Computed values

Task: estimate the optB88-vdW//rev-vdW-DF2 result for the bond scission of adsorbed CH$_2$CCH that gives CHCCH* and H* on rhodium (211) (remark: not checked against measurements).
Answer: reaction energy (each species adsorbed separately) -0.11 eV

Q: What does RPBE//rev-vdW-DF2 give for the surface step CH$_3$* + O* → CH$_2$* + OH* on the (111) face of nickel (remark: not checked against measurements)?
A: The reaction energy (each species adsorbed separately) is 0.30 eV.

Q: What does rev-vdW-DF2 give for the reaction Co(CO)2* → Co(CO)* + CO* on Co/Si-terminated CoSi(100) (remark: this method puts whole depositions too far uphill)?
A: The reaction energy (each species adsorbed separately) is 0.09 eV.

Task: estimate the rev-vdW-DF2//r²SCAN+rVV10 result for the reaction MoCl5 → MoCl4* + Cl* on unpassivated a-HfO$_2$ slab without adsorbates (1.19 nm² supercell) (remark: not checked against measurements; one patch of a glass that a learned potential made).
Answer: reaction energy (from the separated reactants to the adsorbed products, with the surface annealed) -3.30 eV

Q: What does RPBE//rev-vdW-DF2 give for the Langmuir–Hinshelwood step cyclo[C(C(C)(CH$_3$))CHCHC(CO)CHCH](a) + O(a) → cyclo[C(C(C)(CH$_2$))CHCHC(CO)CHCH](a) + OH(a) over Ru(10$\bar{1}$1) (remark: not checked against measurements)?
A: The reaction energy (each species adsorbed separately) is 0.54 eV.

Task: estimate the HSE06-D3(BJ)//r²SCAN+rVV10 result for the ligand transfer F* + HCOOH → HCOO* + HF, which hands HCOO to a top Ga atom (originally bonded to 3 F and 2 O) on fluorinated β-Ga2O3(010), with 11.6 F per nm² (1.37 nm² cell) (remark: not checked against measurements; the product has a lower form; the surface is metastable, as it has a lower form).
Answer: reaction energy (from the separated reactants to the separated products) -0.71 eV and desorption energy of the gaseous product 0.76 eV

Task: estimate the optB88-vdW//rev-vdW-DF2 result for the reaction CCCC* → 2 C2* on Si-terminated NbSi2(10-12) (remark: not checked against measurements).
Answer: reaction energy (each species adsorbed separately) 1.01 eV

Q: What does optB88-vdW//rev-vdW-DF2 give for *SiBrI$_3$ → *SiI$_3$ + *Br on C54-TiSi$_2$(111) (Si-terminated) (remark: not checked against measurements)?
A: The reaction energy (each species adsorbed separately) is -1.05 eV.

Q: What does r²SCAN+rVV10//rev-vdW-DF2 give for the dissociation of adsorbed CH$_3$NH into adsorbed CH$_3$ and NH on the Al-terminated Al$_3$Ta(110) surface (remark: not checked against measurements)?
A: The reaction energy (each species adsorbed separately) is -0.27 eV.

Q: What does RPBE//r²SCAN+rVV10 give for the etch step *WBr3 + *Br → WBr4(g) (the W is an adatom, and takes Br from the terrace) on W(110) with its terrace covered by 3.5 Br per nm² (1.13 nm² surface cell) (remark: not checked against measurements; the initial surface has a lower form)?
A: The reaction energy (to the adsorbed product in its lowest form found) is 0.74 eV.

Q: What does r²SCAN+rVV10 give for the reaction MoCl5 → MoCl4* + Cl* (opening one of the surface's Si-O bonds) on amorphous SiO$_2$ after drying, with exposed, strained Si and a free OH coverage of 1.4 per nm² (1.45 nm² supercell) (remark: not checked against measurements; one patch of a glass that a learned potential made; the slab has a lower form)?
A: The reaction energy (from the separated reactants to the adsorbed products) is -3.15 eV.

Q: What does RPBE//rev-vdW-DF2 give for breakdown of SiClCH3 already adsorbed on molybdenum (110) into CH3* and SiCl* (remark: not checked against measurements)?
A: The reaction energy (each species adsorbed separately) is -0.72 eV.

Q: What does RPBE//rev-vdW-DF2 give for the dissociation of adsorbed CH$_3$OH into adsorbed CH$_3$ and OH on the Si-terminated TaSi$_2$(10$\bar{1}$2) surface (remark: not checked against measurements)?
A: The reaction energy (each species adsorbed separately) is -1.46 eV.

Task: estimate the RPBE//rev-vdW-DF2 result for the elementary step CH$_2$C* → CH$_2$* + C* on the silicon-terminated (011) surface of PtSi (indexed with b < a < c) (remark: not checked against measurements; the surface itself rearranges).
Answer: reaction energy (each species adsorbed separately) 1.49 eV

Task: estimate the rev-vdW-DF2//r²SCAN+rVV10 result for the etch step *AlCl2 + *Cl → AlCl3(g) (the Al is an adatom, and takes Cl from the terrace) on NiAl(110), terrace coverage 6.5 Cl/nm² (0.92 nm² surface cell) (remark: not checked against measurements; another form of the site takes a further ligand with no barrier).
Answer: reaction energy (to the separated products) 1.41 eV, reaction energy (to the adsorbed products, before desorption) -0.14 eV and reaction energy (to the adsorbed product in its lowest form found) -0.58 eV

Q: What does rev-vdW-DF2 give for the decomposition SiHI* → SiI* + H* over Si-terminated IrSi(011), indexed with b < a < c (remark: not checked against measurements; an adsorbate has partly split)?
A: The reaction energy (each species adsorbed separately) is 0.13 eV.

Task: estimate the r²SCAN+rVV10//rev-vdW-DF2 result for loss of one H atom from adsorbed CHNH$_2$ to the surface, forming CNH$_2$* and H*, on Si-terminated CoSi$_2$(111) (remark: not checked against measurements).
Answer: reaction energy (each species adsorbed separately) -0.05 eV

Q: What does optB88-vdW//rev-vdW-DF2 give for the reaction Al(CH3CH(CH2)CH3)(CH3)* → Al(CH3CH(CH2)CH3)* + CH3* on Al-terminated Al3Ti(110) (remark: this method puts whole depositions too far uphill)?
A: The reaction energy (each species adsorbed separately) is 0.05 eV.

Q: What does r²SCAN+rVV10//rev-vdW-DF2 give for the reaction Ni(tmeda)* → Ni(CH3N(CH3)CH2CHN(CH3)CH3)* + H* on Si-terminated NiSi2(111) (tmeda: tetramethylethylenediamine) (remark: this method puts whole depositions too far uphill)?
A: The reaction energy (each species adsorbed separately) is 0.03 eV.

Q: What does rev-vdW-DF2 on r²SCAN+rVV10 geometries give for the reaction Si-N + HF → Si-F + H-N of one molecule with one Si-N bond in amorphous SiOCN with 11 at.% H (Si$_{40}$O$_{40}$N$_{18}$C$_{10}$H$_{14}$ model) (one 1.73 Å bond picked for low TS energy, with 3 O and 1 N on the attacked Si and 1 H and 2 Si on the leaving N, whose other bonds make 116° and 116° with the reacting bond) (remark: the same calculation in r2SCAN+rVV10 missed its lab check on reaction energies; the glass is a bond-switching model)?
A: The reaction energy (from the free gas and the empty glass, negative if favourable) is -0.42 eV.

Q: What does rev-vdW-DF2 give for the reaction Ti(NH3)CpCl3* → TiCpCl3* + NH3* on N/Ti-terminated TiN(100) (remark: this method puts whole depositions too far uphill)?
A: The reaction energy (each species adsorbed separately) is 0.06 eV.

Q: What does RPBE//rev-vdW-DF2 give for the reaction Al(CH3CH(CH2)CH3)Cl* → Al(CH3CH(CH2)CH3)* + Cl* on Al-terminated θ-CuAl2(001) (remark: this method puts whole depositions too far uphill)?
A: The reaction energy (each species adsorbed separately) is 0.13 eV.

Task: estimate the HSE06-D3(BJ)//r²SCAN+rVV10 with a ωB97M-V cluster correction result for the etch step (*Si)GeCl3 + Cl(g) → *Si• + GeCl4(g) (Cl• breaking the last Ge-Si back bond, from the Ge side) on Si(111) covered by 1 ML H (one per top Si atom) (1.15 nm² surface cell) (remark: not checked against measurements; its electronic state is in doubt; without the halogen atom's spin-orbit coupling).
Answer: reaction energy (from the separated reactants to the adsorbed products, before desorption) -1.14 eV

Q: What does r²SCAN on r²SCAN+rVV10 geometries give for the reaction Ge-S + H2O → Ge-OH + H-S of one molecule with one Ge-S bond in GeS$_2$ (amorphous) (single typical site: bond length 2.23 Å, Ge under attack with 4 S neighbors, departing S with 2 Ge neighbors and a bond angle of 109°) (remark: the same calculation in r2SCAN+rVV10 missed its lab check on reaction energies; a learned potential made the glass)?
A: The reaction energy (from the free gas and the empty glass, negative if favourable) is 0.60 eV.